When P substituting for O (site 4 of 6) in In2CrMnO6 [P1] (1 in 18) is calculated with DFT-LDA, the total spin moment m<sub>s</sub> of the cell is 20 μ_B and the highest spin moment of any atom is 3.943 μ_B.
When a neutral vanadium-on-Cu antisite in Cu<sub>3</sub>VSe<sub>4</sub> [P-43m, no. 215] (32-atom cell) is calculated with rSCAN, the total spin moment m<sub>s</sub> of the cell is 4 μ_B and the highest spin moment of any atom is 2.063 μ_B.
We ran r²SCAN+rVV10 on a Sb-on-Ni substitution (site 2 of 2) in α-NiMoO<sub>4</sub> (1 in 4) and found that its total spin moment m<sub>s</sub> of the cell is 5 μ_B and its highest spin moment of any atom is 1.677 μ_B.
We ran hybrid DFT (HSE06) on a neutral Pt-on-Se antisite (site 1 of 4) in VPt<sub>3</sub>Se<sub>8</sub> [P2/m, no. 10] (24-atom cell) and found that its total spin moment m<sub>s</sub> of the cell is 3.509 μ_B and its highest spin moment of any atom is 1.960 μ_B.
When Pd substituting for Cu in Cu2MnSiSe4 [Pmn21] (1 in 8) is calculated with DFT (PBEsol), the total spin moment m<sub>s</sub> of the cell is 19 μ_B and the highest spin moment of any atom is 4.141 μ_B.
When a Si-on-B substitution in HZn<sub>2</sub>BO<sub>4</sub> [P2<sub>1</sub>, no. 4] (12.5% Si) is calculated with DFT (PBEsol), the total spin moment m<sub>s</sub> of the cell is 1 μ_B and the highest spin moment of any atom is 0.108 μ_B.
When a Pd-on-Si substitution in chalcopyrite MgSiP<sub>2</sub> (1 in 16) is calculated with DFT (PBEsol) (remark: doubtful: the moment doesn't fit the electron count, so bands are partly filled on this k-mesh), the total spin moment m<sub>s</sub> of the cell is 1.518 μ_B and the highest spin moment of any atom is 0.266 μ_B.
When a Mg-on-Na substitution in K<sub>2</sub>NaInBr<sub>4</sub> [P2/m, no. 10] (1 in 4) is calculated with r²SCAN+rVV10, the total spin moment m<sub>s</sub> of the cell is 1 μ_B and the highest spin moment of any atom is 0.078 μ_B.
When S substituting for Cl in Cs2SeF4Cl2 [I4/m] (1 in 8) is calculated with DFT (r2SCAN), the total spin moment m<sub>s</sub> of the cell is 1 μ_B and the highest spin moment of any atom is 0.277 μ_B.
We ran r²SCAN+D3(BJ)-ATM on a P-on-O substitution (4-fold site) in La<sub>4</sub>Ti<sub>3</sub>O<sub>12</sub> [R-3, no. 148] (1 in 24) and found that its total spin moment m<sub>s</sub> of the cell is 1 μ_B and its highest spin moment of any atom is 0.542 μ_B.
When a Sc-on-Ge substitution (site 1 of 2) in GeSe<sub>2</sub> [Fdd2, no. 43] (1 in 12) is calculated with r²SCAN+rVV10 (remark: doubtful), the total spin moment m<sub>s</sub> of the cell is 0.330 μ_B and the highest spin moment of any atom is 0.052 μ_B.
We ran DFT (PBEsol) on an As-on-Al substitution in L10 MnAl (1 in 16) (remark: doubtful) and found that its total spin moment m<sub>s</sub> of the cell is 35.53 μ_B.
We ran N12 on a Cl-on-O substitution (3-fold site) in ordered In<sub>0.5</sub>Ga<sub>0.5</sub>MnO<sub>3</sub> [R3, no. 146] (1 in 24) and found that its total spin moment m<sub>s</sub> of the cell is 33 μ_B and its highest spin moment of any atom is 4.278 μ_B.
We ran DFT (PBEsol) on a neutral As vacancy in CsH6AsC2Se2 [C2/c] (48-atom cell) and found that its total spin moment m<sub>s</sub> of the cell is 1 μ_B and its highest spin moment of any atom is 0.185 μ_B.
We ran AM05 on a neutral O interstitial in RbAgSiF<sub>6</sub> [P312, no. 149] (27-atom cell) and found that its total spin moment m<sub>s</sub> of the cell is 1.999 μ_B and its highest spin moment of any atom is 0.866 μ_B.
We ran DFT (r2SCAN) on a neutral Sc-on-Bi antisite (3-fold site) in Ba<sub>3</sub>Sc<sub>2</sub>Bi<sub>4</sub> [C2/m, no. 12] (27-atom cell) and found that its total spin moment m<sub>s</sub> of the cell is 4 μ_B and its highest spin moment of any atom is 0.939 μ_B.
We ran r²SCAN+D4 on a neutral N vacancy (next to 4 Ga) in InGa<sub>2</sub>N<sub>2</sub>As [P3m1, no. 156] (48-atom cell) (remark: doubtful) and found that its total spin moment m<sub>s</sub> of the cell is 0.110 μ_B and its highest spin moment of any atom is 0.008 μ_B.
We ran TASK on Re substituting for Bi in Bi2Ge3O9 [P63/m] (1 in 4) and found that its total spin moment m<sub>s</sub> of the cell is 2 μ_B and its highest spin moment of any atom is 1.905 μ_B.
When a neutral Fe-on-Cu antisite in quadruple perovskite SrFe4Cu3O12 [Im-3] (40-atom cell) is calculated with hybrid DFT (HSE06) (remark: doubtful), the total spin moment m<sub>s</sub> of the cell is 33 μ_B and the highest spin moment of any atom is 4.176 μ_B.
We ran DFT (PBEsol) on a neutral Zn-on-Fe antisite in Fe<sub>2</sub>ZnAl [P4/mmm, no. 123] (32-atom cell) (remark: doubtful) and found that its total spin moment m<sub>s</sub> of the cell is 29.34 μ_B.
We ran DFT (r2SCAN) on a Mn-on-Bi substitution in La<sub>2</sub>BiSbTe<sub>2</sub> [P-4m2, no. 115] (1 in 4) (remark: doubtful: the moment doesn't fit the electron count, so bands are partly filled on this k-mesh) and found that its total spin moment m<sub>s</sub> of the cell is 5.557 μ_B and its highest spin moment of any atom is 4.619 μ_B.
We ran DFT-LDA on a Rh-on-Zn substitution in stannite Cu<sub>2</sub>ZnSnS<sub>4</sub> (1 in 4) (remark: doubtful) and found that its total spin moment m<sub>s</sub> of the cell is 0.000 μ_B and its highest spin moment of any atom is 0.000 μ_B.
We ran TM on a neutral Al vacancy in chalcopyrite AgAlS<sub>2</sub> (40-atom cell) (remark: doubtful: the moment doesn't fit the electron count, so bands are partly filled on this k-mesh) and found that its total spin moment m<sub>s</sub> of the cell is 0.690 μ_B and its highest spin moment of any atom is 0.053 μ_B.
When a neutral O vacancy (next to 1 Fe and 3 Ti) in FeTi<sub>2</sub>O<sub>5</sub> [P-1, no. 2] (32-atom cell) is calculated with DFT (r2SCAN), the total spin moment m<sub>s</sub> of the cell is 0.000 μ_B and the highest spin moment of any atom is 3.609 μ_B.